* AgLiTaNbO6 (space group R3), uniaxial [0001] strain of +2%: PBE0@PBE theoretical E_gap 4.99 eV
* Cu5Zn (space group P-3m1), under biaxial strain of +2.4% in the (11-20) plane: MACE-MPA-0 (machine-learned potential) energy relative to the unstrained structure 9.291 meV per atom, mean in-plane stress σ∥ (positive = tensile) 4.891 GPa